Relaxed structures from a DFT study of O on Sb's site at the Ga core of the 30° Shockley partial in GaSb (F-43m)

They can include metastable forms and reference structures, such as a clean host or a free molecule. Learned potentials proposed many of the starting structures, and made any amorphous part.

The defect in the dipole's cell (Ga288OSb287, charge +1), relaxed in r2SCAN:
576
Lattice="23.1983 -21.2788 1.0439 21.9976 21.2788 -0.9209 0 0 17.3492" pbc="T T T"
Sb 13.516 10.18 -0.415
Ga 16.035 11.06 -0.299
Ga 31.076 11.064 -0.298
Sb 18.607 6.634 -0.2
Ga 28.631 7.501 -0.202
Sb 21.095 10.16 -0.226
Sb 28.596 10.151 -0.202
Sb 16.068 13.72 -0.246
Ga 18.586 14.601 -0.186
Ga 26.098 14.589 -0.158
Sb 23.711 3.082 -0.052
Ga 18.672 3.981 -0.122
Ga 26.205 3.965 -0.086
Sb 26.137 6.617 -0.134
Ga 21.115 7.507 -0.131
Ga 23.596 11.048 -0.138
Sb 23.598 13.702 -0.133
Sb 26.123 17.243 -0.084
Sb 18.662 17.253 -0.077
Ga 21.185 18.151 -0.034
Sb 21.337 -0.449 0.078
Ga 16.462 0.449 0.059
Ga 23.827 0.431 0.068
Sb 14.02 -0.483 0.15
Ga 14.037 -3.146 0.306
Ga 29.062 -3.095 0.267
Sb 34.229 -3.875 0.421
Ga 11.608 -6.829 0.505
Ga 34.212 -6.561 0.512
Sb 11.628 -4.216 0.51
Sb 9.077 -7.583 0.647
Ga 6.611 -3.13 0.774
Ga 36.775 -3.034 0.909
Sb 6.653 -0.453 0.935
Ga 4.217 0.48 1.046
Sb 44.602 -0.463 1.179
Ga 42.124 0.433 1.233
Sb 4.57 3.12 1.306
Sb 36.936 -0.391 1.397
Ga 7.126 3.987 1.376
Sb 7.184 6.65 1.477
Ga 37.322 4.051 1.621
Sb 37.358 6.691 1.662
Ga 9.722 7.499 1.687
Ga 12.244 11.103 1.72
Sb 12.361 3.044 1.83
Sb 34.835 3.22 1.83
Ga 32.361 7.566 1.812
Ga 14.866 3.974 1.948
Sb 14.809 6.634 1.856
Ga 17.322 7.515 1.943
Sb 17.297 10.175 1.887
Sb 32.317 10.203 1.856
Ga 19.797 11.073 1.905
Sb 10.369 -0.676 2.006
Ga 29.946 3.982 2.021
Sb 29.887 6.638 1.96
Ga 24.88 7.501 2.031
Sb 24.84 10.153 2.029
Ga 27.338 11.035 1.972
Sb 19.841 13.722 1.987
Sb 27.331 13.686 1.991
Ga 22.355 14.601 2.038
Sb 32.52 -0.436 2.133
Sb 19.942 3.095 2.072
Sb 27.462 3.089 2.087
Ga 22.442 3.977 2.101
Sb 22.376 6.63 2.051
Sb 22.405 17.253 2.131
Ga 24.913 18.151 2.112
Sb 25.121 -0.427 2.24
Ga 20.094 0.446 2.246
Ga 27.621 0.436 2.18
Ga 22.768 -17.272 2.347
Sb 17.608 -0.448 2.29
Ga 12.737 0.437 2.263
Sb 20.265 -18.177 2.377
Sb 22.836 -14.615 2.429
Ga 25.348 -13.727 2.439
Ga 22.828 -6.636 2.441
Sb 22.766 -3.979 2.375
Ga 17.751 -3.102 2.398
Ga 25.264 -3.086 2.388
Ga 17.851 -13.71 2.497
Sb 17.85 -11.059 2.522
Sb 25.375 -11.067 2.469
Ga 20.349 -10.175 2.473
Ga 27.893 -10.185 2.511
Sb 20.326 -7.52 2.458
Sb 27.877 -7.524 2.489
Ga 15.309 -6.663 2.54
Sb 15.27 -4.008 2.485
Sb 30.353 -3.979 2.476
Ga 32.864 -3.054 2.522
Ga 30.394 -6.639 2.567
Ga 10.338 -3.265 2.616
Sb 32.937 -11.099 2.671
Ga 12.832 -10.223 2.676
Sb 12.828 -7.58 2.7
Sb 35.468 -7.498 2.721
Ga 34.811 0.706 2.66
Ga 7.825 -6.714 2.832
Ga 37.995 -6.643 2.946
Sb 7.842 -4.073 2.889
Ga 8.114 0.451 2.995
Sb 38.06 -3.987 3.054
Ga 40.608 -3.128 3.143
Sb 3.054 -0.461 3.22
Ga 0.58 0.448 3.287
Sb 40.893 -0.477 3.393
Ga 38.424 0.389 3.497
Sb 8.437 3.067 3.532
Sb 38.542 3.081 3.733
Ga 11.005 3.884 3.925
Sb 11 6.574 3.892
Ga 36.115 7.556 3.852
Sb 13.489 10.178 3.923
Ga 33.629 4.17 3.992
Sb 33.592 6.777 3.99
Ga 13.522 7.499 4.001
Ga 15.992 11.086 4.006
Sb 18.593 6.634 4.133
Ga 28.632 7.523 4.133
Sb 21.106 10.152 4.068
Ga 31.046 11.052 4.053
Sb 16.037 13.742 4.094
Ga 18.554 14.609 4.135
Sb 16.15 3.094 4.163
Sb 31.212 3.091 4.167
Ga 18.663 3.977 4.216
Sb 26.143 6.626 4.193
Ga 21.102 7.494 4.215
Sb 28.53 10.17 4.167
Ga 23.607 11.058 4.205
Sb 23.603 13.708 4.197
Ga 26.109 14.594 4.175
Ga 31.278 0.409 4.315
Sb 23.69 3.156 4.314
Ga 26.202 3.974 4.25
Sb 18.638 17.262 4.281
Sb 26.157 17.251 4.251
Ga 21.167 18.137 4.32
Sb 28.807 -0.454 4.4
Sb 21.392 -0.433 4.405
Ga 16.294 0.449 4.428
Ga 23.865 0.486 4.405
Sb 24 -18.167 4.51
Ga 26.522 -17.265 4.527
Ga 21.509 -3.09 4.534
Sb 13.793 -0.475 4.545
Ga 19.026 -17.279 4.568
Sb 19.087 -14.62 4.644
Sb 26.598 -14.607 4.613
Ga 21.587 -13.727 4.607
Sb 21.6 -11.068 4.637
Ga 24.108 -10.183 4.634
Sb 24.088 -7.526 4.618
Ga 19.075 -6.638 4.629
Ga 26.598 -6.647 4.644
Sb 19.018 -3.982 4.565
Sb 26.541 -3.99 4.571
Ga 14.006 -3.126 4.648
Ga 29.05 -3.099 4.609
Ga 29.122 -13.726 4.679
Sb 29.159 -11.061 4.699
Ga 16.604 -10.18 4.703
Sb 16.582 -7.53 4.693
Sb 14.117 -11.088 4.801
Ga 31.685 -10.177 4.818
Sb 31.696 -7.501 4.763
Sb 34.245 -3.879 4.762
Ga 11.539 -6.655 4.854
Ga 34.215 -6.563 4.855
Sb 11.518 -3.984 4.865
Sb 9.059 -7.58 4.989
Ga 6.67 -3.147 5.105
Ga 36.814 -3.079 5.234
Sb 6.919 -0.482 5.212
Ga 34.901 0.699 5.174
Ga 4.419 0.446 5.34
Sb 44.515 -0.471 5.556
Ga 42.037 0.437 5.633
Sb 4.596 3.105 5.633
Sb 37.185 -0.464 5.685
Ga 7.14 3.975 5.696
Sb 7.194 6.641 5.803
Ga 37.348 4.056 5.919
Ga 19.568 11.235 5.868
Sb 37.368 6.694 5.996
Ga 9.725 7.499 6.019
Sb 34.878 3.196 6.079
Ga 12.26 11.103 6.082
Sb 12.332 3.033 6.192
Sb 14.813 6.628 6.209
Ga 32.354 7.573 6.193
Sb 17.216 10.16 6.218
Sb 32.33 10.209 6.195
Ga 14.86 3.962 6.301
Ga 29.941 3.983 6.314
Sb 29.88 6.638 6.292
Ga 17.344 7.498 6.298
Ga 24.875 7.507 6.348
Sb 27.299 13.668 6.341
Sb 19.84 13.779 6.342
Sb 32.749 -0.378 6.415
Sb 19.952 3.126 6.41
Sb 27.458 3.091 6.421
Ga 27.224 11.026 6.363
Ga 22.387 14.575 6.389
Ga 24.921 18.144 6.442
Ga 20.128 0.465 6.547
Ga 22.416 4.083 6.485
Sb 22.334 6.794 6.475
Sb 24.671 10.14 6.457
Sb 22.415 17.234 6.469
Sb 17.649 -0.435 6.563
Sb 25.092 -0.444 6.587
Ga 27.574 0.437 6.559
Sb 20.25 -18.175 6.724
Ga 22.758 -17.27 6.691
Sb 22.765 -3.984 6.715
Ga 17.759 -3.093 6.722
Ga 25.264 -3.1 6.718
Sb 22.829 -14.613 6.77
Ga 17.859 -13.708 6.827
Ga 25.34 -13.719 6.78
Sb 25.37 -11.06 6.809
Ga 20.353 -10.176 6.813
Sb 20.326 -7.521 6.8
Sb 27.885 -7.515 6.828
Ga 22.827 -6.64 6.781
Sb 15.279 -4.003 6.803
Sb 30.375 -3.957 6.807
Ga 32.889 -3.014 6.847
Ga 12.575 0.427 6.764
Sb 17.855 -11.058 6.862
Ga 27.888 -10.177 6.856
Ga 15.32 -6.659 6.863
Ga 30.404 -6.622 6.903
Sb 32.948 -11.099 7.015
Ga 12.844 -10.224 6.966
Sb 12.838 -7.583 6.961
Sb 35.466 -7.499 7.07
Ga 10.302 -3.264 7.145
Ga 7.803 -6.735 7.183
Ga 37.991 -6.644 7.318
Sb 7.808 -4.096 7.265
Sb 38.041 -3.984 7.429
Ga 40.588 -3.131 7.517
Sb 3.11 -0.463 7.485
Ga 7.937 0.465 7.506
Ga 0.635 0.448 7.564
Sb 10.296 -0.67 7.751
Sb 40.77 -0.465 7.796
Ga 38.284 0.477 7.941
Sb 8.394 3.081 7.89
Sb 38.515 3.136 8.086
Sb 10.988 6.581 8.232
Ga 36.112 7.563 8.185
Ga 10.978 3.894 8.273
Ga 33.644 4.006 8.302
Sb 33.628 6.663 8.312
Ga 13.513 7.501 8.343
Sb 13.53 10.178 8.277
Ga 16.056 11.062 8.432
Ga 31.063 11.067 8.366
Sb 16.064 13.719 8.438
Sb 31.177 3.12 8.492
Sb 16.228 3.165 8.502
Sb 26.123 6.629 8.531
Sb 18.726 6.811 8.494
Ga 28.621 7.496 8.469
Sb 28.573 10.148 8.46
Ga 26.013 14.483 8.52
Ga 31.405 0.477 8.558
Sb 23.708 3.108 8.61
Ga 26.207 3.979 8.584
Ga 18.748 4.1 8.554
Sb 23.478 13.53 8.565
Ga 18.584 14.575 8.553
Sb 18.666 17.235 8.619
Sb 26.078 17.17 8.594
Sb 28.912 -0.446 8.694
Ga 23.824 0.446 8.734
Ga 16.489 0.506 8.733
Ga 21.215 7.981 8.691
Ga 23.195 10.791 8.696
Ga 21.185 18.145 8.651
Sb 24.014 -18.168 8.838
Sb 14.042 -0.447 8.824
Sb 21.339 -0.441 8.751
Ga 19.022 -17.273 8.915
Ga 26.534 -17.267 8.852
Sb 26.603 -14.609 8.941
Ga 21.583 -13.725 8.948
Sb 19.003 -3.983 8.902
Sb 26.551 -3.98 8.904
Ga 21.496 -3.097 8.869
Ga 29.063 -3.095 8.939
Sb 19.082 -14.614 8.986
Ga 29.129 -13.736 9.009
Sb 21.603 -11.067 8.977
Sb 29.16 -11.068 9.035
Ga 16.591 -10.185 9.039
Ga 24.109 -10.18 8.975
Sb 16.566 -7.532 9.032
Sb 24.095 -7.522 8.955
Ga 19.061 -6.64 8.966
Ga 26.604 -6.638 8.98
Ga 14.05 -3.119 8.978
O 21.399 9.953 9.027
Sb 14.091 -11.066 9.136
Sb 31.69 -7.502 9.102
Sb 34.224 -3.876 9.102
Ga 31.684 -10.18 9.155
Ga 11.613 -6.821 9.178
Ga 34.206 -6.56 9.2
Sb 11.639 -4.205 9.184
Sb 9.077 -7.58 9.32
Ga 6.574 -3.174 9.45
Ga 36.769 -3.034 9.596
Sb 6.641 -0.483 9.608
Ga 4.217 0.477 9.723
Sb 44.599 -0.467 9.855
Ga 42.123 0.438 9.92
Sb 4.571 3.118 9.98
Sb 36.933 -0.391 10.078
Ga 7.125 3.988 10.051
Sb 7.184 6.651 10.152
Ga 37.32 4.051 10.298
Sb 37.357 6.691 10.336
Ga 9.721 7.502 10.363
Ga 20.188 10.798 10.394
Ga 12.266 11.099 10.414
Sb 12.37 3.049 10.503
Sb 34.834 3.22 10.505
Sb 14.819 6.638 10.534
Ga 32.363 7.562 10.48
Sb 17.496 10.16 10.5
Sb 32.329 10.201 10.506
Ga 14.878 3.982 10.625
Sb 29.889 6.632 10.625
Ga 17.331 7.52 10.623
Ga 27.312 11.036 10.618
Sb 19.919 13.539 10.604
Sb 10.372 -0.673 10.674
Sb 19.947 3.116 10.746
Ga 22.437 4.004 10.748
Ga 29.95 3.977 10.69
Sb 22.394 6.68 10.732
Ga 24.911 7.479 10.74
Sb 24.807 10.119 10.719
Sb 27.315 13.678 10.667
Ga 22.349 14.593 10.715
Sb 32.518 -0.434 10.809
Ga 27.623 0.435 10.848
Sb 27.466 3.088 10.753
Sb 22.405 17.243 10.81
Ga 24.911 18.138 10.786
Sb 25.128 -0.443 10.892
Ga 12.74 0.443 10.938
Ga 20.099 0.457 10.916
Ga 22.769 -17.272 11.023
Sb 22.768 -3.983 11.046
Sb 17.613 -0.435 10.961
Sb 20.265 -18.174 11.056
Sb 22.835 -14.615 11.104
Ga 25.345 -13.726 11.115
Sb 25.369 -11.067 11.146
Ga 20.35 -10.176 11.147
Sb 20.327 -7.522 11.131
Ga 22.828 -6.638 11.114
Ga 17.756 -3.093 11.069
Ga 25.268 -3.099 11.051
Ga 17.851 -13.71 11.17
Sb 17.851 -11.06 11.196
Ga 27.884 -10.185 11.191
Sb 27.874 -7.525 11.166
Ga 15.313 -6.657 11.21
Ga 30.389 -6.637 11.245
Sb 15.274 -4 11.156
Sb 30.35 -3.978 11.151
Ga 32.858 -3.051 11.199
Ga 12.842 -10.221 11.338
Ga 10.335 -3.263 11.286
Ga 34.808 0.707 11.337
Sb 32.951 -11.097 11.351
Sb 12.833 -7.578 11.371
Sb 35.476 -7.501 11.401
Ga 7.816 -6.718 11.501
Ga 38.006 -6.651 11.641
Sb 7.837 -4.077 11.562
Sb 38.065 -3.993 11.733
Ga 8.11 0.442 11.662
Ga 40.616 -3.138 11.835
Sb 3.054 -0.471 11.892
Ga 0.582 0.446 11.96
Sb 40.891 -0.483 12.073
Ga 38.425 0.388 12.175
Sb 8.438 3.062 12.201
Sb 38.542 3.08 12.409
Ga 36.113 7.556 12.525
Ga 11.006 3.886 12.594
Sb 11.005 6.579 12.562
Sb 13.593 10.183 12.574
Ga 33.628 4.171 12.666
Sb 33.591 6.778 12.662
Ga 13.527 7.507 12.672
Ga 16.152 11.059 12.675
Ga 31.073 11.051 12.697
Sb 16.156 3.093 12.838
Sb 31.211 3.091 12.842
Sb 18.613 6.635 12.812
Ga 28.65 7.513 12.806
Sb 21.143 10.127 12.81
Sb 28.57 10.161 12.788
Sb 16.08 13.716 12.76
Ga 18.627 14.499 12.793
Sb 23.709 3.111 12.936
Ga 18.669 3.981 12.899
Ga 26.212 3.954 12.925
Sb 26.168 6.604 12.892
Ga 21.137 7.484 12.913
Ga 23.627 11.034 12.904
Sb 23.604 13.694 12.874
Ga 26.103 14.589 12.857
Sb 18.664 17.187 12.925
Sb 26.159 17.247 12.926
Ga 31.275 0.41 12.989
Ga 23.875 0.453 13.05
Ga 21.16 18.14 12.989
Sb 28.804 -0.454 13.072
Sb 21.393 -0.44 13.072
Ga 16.296 0.448 13.104
Sb 24.003 -18.168 13.185
Ga 19.024 -17.275 13.244
Ga 26.524 -17.264 13.2
Sb 19.017 -3.986 13.235
Sb 26.539 -3.989 13.244
Ga 21.508 -3.096 13.204
Sb 13.794 -0.475 13.219
Sb 19.085 -14.616 13.319
Sb 26.598 -14.606 13.287
Ga 21.585 -13.726 13.282
Sb 21.597 -11.067 13.314
Ga 24.104 -10.182 13.311
Sb 24.085 -7.525 13.293
Ga 19.074 -6.641 13.3
Ga 26.595 -6.646 13.32
Ga 14.007 -3.125 13.319
Ga 29.046 -3.098 13.283
Ga 29.122 -13.723 13.353
Sb 29.16 -11.057 13.374
Ga 16.601 -10.181 13.375
Sb 16.58 -7.531 13.365
Sb 31.697 -7.499 13.437
Sb 34.243 -3.877 13.435
Sb 14.114 -11.088 13.473
Ga 31.688 -10.176 13.489
Ga 11.54 -6.653 13.522
Ga 34.216 -6.561 13.528
Sb 11.518 -3.982 13.534
Sb 9.062 -7.58 13.654
Ga 6.67 -3.147 13.78
Ga 36.812 -3.08 13.906
Sb 6.92 -0.481 13.886
Ga 34.897 0.702 13.851
Ga 4.421 0.448 14.009
Sb 44.512 -0.469 14.225
Ga 42.038 0.446 14.301
Sb 4.6 3.107 14.304
Sb 37.181 -0.465 14.359
Ga 7.143 3.98 14.365
Sb 7.198 6.646 14.473
Ga 37.347 4.056 14.595
Sb 37.365 6.694 14.671
Ga 9.73 7.503 14.688
Ga 12.3 11.102 14.716
Sb 34.875 3.199 14.756
Sb 12.324 3.026 14.861
Sb 14.805 6.619 14.874
Ga 32.359 7.574 14.869
Sb 17.319 10.161 14.905
Sb 32.325 10.209 14.865
Ga 19.822 11.049 14.944
Ga 14.848 3.952 14.968
Ga 29.94 3.982 14.99
Sb 29.888 6.637 14.971
Ga 17.327 7.5 14.959
Ga 24.89 7.493 15.045
Ga 27.353 11.031 14.989
Sb 19.857 13.697 15.004
Sb 27.327 13.68 15.012
Ga 22.366 14.59 15.047
Sb 32.745 -0.375 15.09
Sb 19.95 3.091 15.083
Sb 27.46 3.081 15.101
Ga 22.453 3.957 15.113
Sb 22.394 6.606 15.078
Sb 24.863 10.145 15.06
Sb 22.417 17.246 15.132
Ga 24.922 18.156 15.11
Sb 17.643 -0.455 15.235
Ga 20.122 0.442 15.217
Ga 27.573 0.429 15.236
Sb 25.09 -0.446 15.258
Sb 20.251 -18.168 15.397
Ga 22.76 -17.267 15.364
Sb 22.83 -14.61 15.444
Sb 22.762 -3.984 15.389
Ga 17.753 -3.108 15.394
Ga 25.262 -3.1 15.392
Ga 12.571 0.421 15.438
Ga 17.856 -13.706 15.502
Ga 25.341 -13.716 15.455
Sb 17.848 -11.056 15.538
Sb 25.371 -11.058 15.483
Ga 20.348 -10.175 15.489
Ga 27.888 -10.173 15.53
Sb 20.323 -7.521 15.475
Sb 27.883 -7.509 15.504
Ga 15.315 -6.667 15.536
Ga 22.824 -6.639 15.456
Sb 15.273 -4.013 15.476
Sb 30.372 -3.954 15.482
Ga 32.887 -3.011 15.52
Ga 12.838 -10.226 15.638
Sb 12.832 -7.585 15.634
Ga 30.403 -6.619 15.575
Sb 32.975 -11.096 15.669
Sb 35.482 -7.499 15.732
Ga 10.308 -3.26 15.816
Ga 7.82 -6.726 15.851
Sb 7.819 -4.087 15.938
Ga 38.013 -6.652 15.976
Sb 38.051 -3.991 16.09
Ga 40.602 -3.149 16.15
Sb 3.111 -0.454 16.154
Ga 0.635 0.452 16.234
Ga 7.941 0.478 16.174
Sb 10.293 -0.668 16.427
Sb 40.775 -0.476 16.452
Ga 38.29 0.473 16.609
Sb 8.396 3.09 16.56
Sb 38.518 3.134 16.759
Ga 10.979 3.895 16.945
Sb 10.987 6.582 16.903
Ga 36.111 7.564 16.861
Ga 33.641 4.009 16.978
Sb 33.627 6.667 16.992
Ga 13.51 7.502 17.007
Ga 31.402 0.479 17.235
Sb 16.17 3.087 17.172
Sb 31.174 3.123 17.171
Sb 28.91 -0.446 17.374
Sb 24.015 -18.165 17.511
Ga 26.536 -17.265 17.524
Ga 21.492 -3.101 17.545
Ga 19.022 -17.269 17.588
Sb 26.606 -14.607 17.614
Ga 21.583 -13.723 17.622
Sb 24.094 -7.519 17.63
Ga 19.056 -6.643 17.642
Sb 18.999 -3.988 17.577
Sb 26.546 -3.97 17.585
Sb 19.081 -14.611 17.66
Ga 29.133 -13.735 17.681
Sb 21.603 -11.065 17.652
Sb 29.17 -11.066 17.701
Ga 16.582 -10.187 17.717
Ga 24.11 -10.178 17.65
Sb 16.56 -7.534 17.707
Ga 26.602 -6.631 17.658
Sb 14.079 -11.065 17.815
Ga 31.698 -10.178 17.811
Sb 31.695 -7.5 17.77
